We ran DFT (PBEsol) on ZnAl4As4S (R3m, No. 160) (-3.6% equibiaxial strain in (0001), other strain components zero) and found that its mean electron mass is 0.32 m_e.
We ran DFT (r2SCAN) on NpP (P63/mmc, No. 194) (remark: doubtful: it relaxed to a cell whose proportions differ from the given one's by over 8%) and found that its energy of formation is -1.34 eV/atom.